When Ca2SnGeAs4 (I-4) is calculated with GGA-PBEsol (remark: doubtful), the mean electronic relative permittivity is 12.61 and the long-wavelength refractive index (mean over directions) is 3.551.

We ran HLE16 on MgCd2S3 (P3m1) (-3% (0001) biaxial strain) and found that its mean electronic relative permittivity is 3.941 and its long-wavelength refractive index (mean over directions) is 1.985.

When Cs2PbSeSO8 (R3m) is calculated with r²SCAN, the mean electronic relative permittivity is 3.008, the long-wavelength refractive index (mean over directions) is 1.734 and the birefringence (extraordinary less ordinary index) is -0.071.

When MgCu2HfTe4 (I-42m) (-3% (001) biaxial strain, out-of-plane dimension fixed) is calculated with r²SCAN (remark: doubtful), the mean electronic relative permittivity is 9.030 and the long-wavelength refractive index (mean over directions) is 3.005.

We ran GGA-PBEsol on Na2ZnGeSeS3 (Cm) (remark: doubtful) and found that its mean electronic relative permittivity is 5.443 and its long-wavelength refractive index (mean over directions) is 2.333.

We ran GGA-PBEsol on Al5P2As2Sb (Imm2) (remark: doubtful) and found that its mean electronic relative permittivity is 9.742 and its long-wavelength refractive index (mean over directions) is 3.121.

When zinc-blende strontium oxide is calculated with r²SCAN+D3(BJ), the mean electronic relative permittivity is 3.156, the long-wavelength refractive index (mean over directions) is 1.777 and the birefringence (extraordinary less ordinary index) is 0.000. In experiments on SrO (Fm-3m), the refractive index is 1.871 (at 589 nm). In experiments on SrO (NaCl type, Fm-3m), the electronic permittivity is 3.31.

When Cd2Pb2SnS5 (R3m) is calculated with r²SCAN (remark: doubtful), the mean electronic relative permittivity is 12.33 and the long-wavelength refractive index (mean over directions) is 3.511.

We ran GGA-PBEsol on CuPS3 (P42/mnm) (pressure: 4 GPa) (remark: doubtful) and found that its mean electronic relative permittivity is 8.707 and its long-wavelength refractive index (mean over directions) is 2.951.

We ran r²SCAN on LaScGeO5 (C2/c) and found that its mean electronic relative permittivity is 3.859 and its long-wavelength refractive index (mean over directions) is 1.964.

We ran r²SCAN+D3(BJ)-ATM on β-Y2Si2O7 (C2/m) and found that its mean electronic relative permittivity is 3.060 and its long-wavelength refractive index (mean over directions) is 1.749. Experimentally, Y2Si2O7 (phase not stated) has a refractive index of 1.731 (at 589 nm, least principal value).

We ran GGA-PBEsol on Cs2SeSO5 (P1) and found that its mean electronic relative permittivity is 2.557 and its long-wavelength refractive index (mean over directions) is 1.599.

When MgCd2ZnSSe3 (Pm) is calculated with GGA-PBEsol (remark: doubtful), the mean electronic relative permittivity is 6.649 and the long-wavelength refractive index (mean over directions) is 2.579.

When ordered Sc0.25Al0.75N (R3m) (+1.5% (0001) biaxial strain) is calculated with AM05, the mean electronic relative permittivity is 5.413, the long-wavelength refractive index (mean over directions) is 2.327 and the birefringence (extraordinary less ordinary index) is -0.060.

When zinc-blende cadmium sulfide (F-43m) (under uniaxial strain of +2.4% in the [111] direction) is calculated with r²SCAN, the mean electronic relative permittivity is 5.517 and the long-wavelength refractive index (mean over directions) is 2.349. When unstrained CdS (hawleyite, F-43m) is measured, the refractive index is 2.5 (at 589 nm). When unstrained CdS (zincblende, F-43m) is measured, the electronic permittivity is 5.27.

When Ba3SiS4O (R3m) is calculated with r²SCAN+D3(BJ)-ATM, the mean electronic relative permittivity is 4.220, the long-wavelength refractive index (mean over directions) is 2.054 and the birefringence (extraordinary less ordinary index) is -0.143.